Computed values

[r²SCAN+rVV10] slab model of the cubic HfO₂ (111) surface (Fm-3m, free-standing, 5 cation layers), with 4 H2O taken up on each face per 44 Å² cell (remark: not checked against measurements; the film left that phase as it relaxed, and what it became depends on the search; some molecules are loosely bound and turn easily; sensitive to the arrangement of H): mean cation Bader charge in cation layer 1 (counted from the face with the higher vacuum level) = 2.66 e, mean cation Bader charge in cation layer 2 (counted from the face with the higher vacuum level) = 2.66 e, mean cation Bader charge in cation layer 3 (counted from the face with the higher vacuum level) = 2.66 e, mean cation Bader charge in cation layer 4 (counted from the face with the higher vacuum level) = 2.66 e, mean cation Bader charge in cation layer 5 (counted from the face with the higher vacuum level) = 2.66 e
[HSE] α-quartz SiO₂, Ga–C complex (Ga_Si–C_O), charge -1, spin 1, about C1 symmetry, nucleus: O with 2 Si at 1.61 to 1.62 Å, 3.1 Å from the atom with the most spin: isotropic ¹⁷O hyperfine coupling a = -2.81 MHz, axial ¹⁷O hyperfine coupling b (A∥ = a + 2b) = -1.41 MHz, quadrupole coupling eQVzz/h of ¹⁷O = -5.56 MHz, field-gradient asymmetry η = 0.17, net spin on the atom (in its Voronoi cell) = 0.021 electrons, net s spin on the atom (in its PAW sphere) = 0.001 electrons
[r²SCAN with half a core hole] InGaZnO₄ in a low-density amorphous state at 5.53 g/cm³, O atom (neighbours Ga at 1.81 Å (which has 4 O), Ga at 1.90 Å (4 O), In at 2.14 Å (6 O)), defect-free, quenched sample 1, 1 eV broadening, energy scale calibrated to ZnO's measured peak (remark: such values missed their lab check; a learned potential made the glass): onset of the O K-edge absorption (where the cross-section reaches 0.25 Mb) = 532.26 eV, centroid of the O K-edge absorption (over 528 to 548 eV) = 539.16 eV, peak energy of the O K-edge absorption (1st of 4 peaks) = 534.9 eV, peak energy of the O K-edge absorption (2nd of 4 peaks) = 538.2 eV, peak energy of the O K-edge absorption (3rd of 4 peaks) = 540.6 eV, peak energy of the O K-edge absorption (4th of 4 peaks) = 546.2 eV
[r²SCAN molecular dynamics] p(2×2) asymmetric-dimer model of clean Si(100), one impact of a neutral 5 eV Cl atom, incident along the normal, aimed at a point 0.1 Å from the highest Si atom, on a line that passes 0.10 Å from Si at the top and 1.82 Å from Si 1.4 Å below the top, slab at 0 K, depths below the host's highest atom, negative above it (remark: one trajectory, not a mean): kinetic energy of the slab (at 109.2 fs) = 2.74 eV, kinetic energy of the slab (at 148.2 fs) = 2.07 eV, kinetic energy of the slab (at 205 fs) = 2.41 eV, kinetic energy of the slab (at 245.8 fs) = 3.17 eV, kinetic energy of the slab (at 269.8 fs) = 3.72 eV, kinetic energy of the slab (at 329.8 fs) = 3.05 eV
[r²SCAN+rVV10] otherwise H-covered Ge(110), reaction H2O(g) → OH* + H* (dissociative adsorption) at two bonded surface atoms (bare Ge and bare Ge), 1.36 nm² cell (remark: this method missed its lab check on barriers): activation barrier (from the adsorbed state) = 1.04 eV, transition-state energy (relative to the separated reactants) = 0.34 eV, reverse barrier = 1.79 eV
[r²SCAN] a-In–Ga–Zn–O with cation ratio In:Ga:Zn = 2:1:1, O atom (bonded to 2 In and 1 Ga; 3.56 Å from the defect) at interstitial H (charge +1; as a hydroxyl; nearest metals In at 2.6 Å, In at 2.8 Å, In at 2.8 Å, In at 3.0 Å and Ga at 3.1 Å) (remark: such values missed their lab check; a learned potential made the glass): quadrupole coupling C_Q of ¹⁷O = -4.43 MHz, field-gradient asymmetry η = 0.80
[r²SCAN + Landauer transport] Ni replacing Al at an asymmetric grain boundary of CsCl-type NiAl (Σ = 75, boundary planes (3 4̄ 0) and (2 1̄1 10), misorientation angle 52.2°), lowest arrangement found, 1.63 antisite atoms per nm² (remark: this method missed its lab check on pure metals' clean boundaries; may depend on the cell's size; may not be converged): specific resistance = 0.746 fΩ m², mean electron reflection probability (incident from the (3 -4 0) grain) = 43.2 %, mean electron reflection probability (incident from the (2 -11 10) grain) = 43.7 %, Landauer conductance per area = 0.5827 ×10¹⁵ S/m²
[RPBE ΔSCF on r²SCAN+rVV10 geometries] Ru(0001) (clean surface), O atom (bonded to C, and to Ru of the surface; one of 2 alike) of intact adsorbed CoCp(CO)2, coverage 0.99 per nm² (remark: its lab check passed, but had no case like this; at best metastable, as a reacted form is lower): core-level O 1s binding energy (from the Fermi level, calibrated to one measured line) = 530.75 eV
[r²SCAN-D4//ωB97X-D3(BJ)] the gas-phase dissociative electron attachment e⁻ + CrOF3 → CrOF2⁻ + F (remark: not checked against measurements; the double hybrid and the other functionals disagree): thermochemical threshold energy at 0 K = 2.06 eV
[optB88-vdW//r²SCAN+rVV10] bare Mo(110), reaction MoO2Br2 → MoO2Br* + Br* at a full inhibitor layer of (dimethylamino)trimethylsilane (bound by SiMe3(NMe2) → SiC5H14N* + ½ H2; 2.0 per nm²), 1.54 nm² cell (remark: not checked against measurements; its electronic state is in doubt; other bonds change too; the inhibitors move aside, over an unknown barrier): transition-state energy (relative to the separated reactants) = -3.83 eV, activation barrier (from the adsorbed state) = 0.68 eV
[HSE06 on r²SCAN geometries] amorphous In-Zn-O with In:Zn = 1:2, Zn atom (bonded to 3 O; 3.29 Å from the defect) at an O vacancy holding two H (charge +2; as one H on metal and a hydroxyl; the missing O was bonded to 2 In and 2 Zn; nearest metals Zn at 2.0 Å, In at 2.1 Å, In at 2.6 Å, Zn at 3.0 Å and Zn at 3.0 Å) (remark: such values missed their lab check; a learned potential made the glass): quadrupole coupling C_Q of ⁶⁷Zn = 53.7 MHz
[RPBE + defect scattering theory] PtSi (Pnma, orthorhombic), off-center O on the Pt site (remark: not checked against measurements; the crystal distorts easily, so it may depend on the cell): residual resistivity in the dilute limit (averaged over directions) = 36.2 μΩ cm per at.%
[DFT-LDA] parallel-stacked bilayer WSe₂ along the AbA BcB → AbA CaC sliding path, at -4% biaxial strain, sites lettered from the bottom, anions in capitals (remark: not checked against measurements): lattice constant (fixed at the lone layer's with this strain) = 3.122 Å, change in the electrostatic potential step (vacuum above minus below) = 91.1 mV, switchable 2D polarization (half the magnitude of the change in the vertical dipole per area) = 0.403 pC/m, sliding barrier = 14.90 meV per unit cell, sliding barrier per area = 1.765 meV/Å², peak interlayer shear stress = 499 MPa
[LAK + Boltzmann transport] D019 Al3Y(0001) with 16.0 O atoms per nm², deposited at random and annealed, mean of 2 samples, 137 Å² surface cell (remark: the same calculation in r2SCAN missed its lab check on pure metals): diffuseness 1 - p of electron scattering (share of drift momentum lost, 0 if specular) = 0.648, added resistivity times thickness per surface of a thick film = 37.13 μΩ cm nm
[r²SCAN on HSE06 geometries] hexagonal GaN, B dopant on a Ga site (B_Ga), charge +1, spin 1/2, about C3v symmetry, nucleus: N with 3 Ga at 1.93 Å, with the most spin: quadrupole coupling eQVzz/h of ¹⁴N = 4.10 MHz, net spin on the atom (in its Voronoi cell) = 0.768 electrons
[PBEsol (partly with r²SCAN force constants) + T-matrix and Boltzmann transport] sapphire (Al₂O₃), Ge dopant on an Al site (Ge_Al), charge +1, no free-carrier scattering, 1e20 defects/cm³, averaged over directions (remark: the same calculation in r2SCAN missed its lab check on dopants that give free carriers; the defect's scattering is probably a little low): lattice thermal conductivity at 300 K (free paths limited by boundaries to 20 nm) = 11.5 W/(m K), lattice thermal conductivity at 300 K (free paths limited by boundaries to 100 nm) = 18.5 W/(m K), lattice thermal conductivity at 300 K (free paths limited by boundaries to 1000 nm) = 26.8 W/(m K)
[r²SCAN+rVV10//rev-vdW-DF2] reaction C2* → 2 C* on Si-terminated tetragonal MoSi2(112) (remark: the same calculation in rev-vdW-DF2 missed its lab check; the surface itself rearranges; a much lower path may exist): activation barrier from the adsorbed reactant = 2.12 eV
[ωB97M-V//ωB97X-D3(BJ)] gaseous Rh(NH2)⁻, doublet, anion of: amidorhodium (remark: spin-contaminated): electronic energy of the quartet relative to the doublet = 0.26 eV
[RPBE on rescaled rev-vdW-DF2 geometries] substitutional S at the Ir site 0.6 Å below the Si-terminated IrSi(011) surface, axes b < a < c, S relaxes off the site (remark: the same calculation in rev-vdW-DF2 missed its lab check on pure metals; reference state: a whole plane shifted sideways, so it may depend on the slab's size): segregation energy (from the like site 3.5 Å deep, negative if this site is favored) = -1.77 eV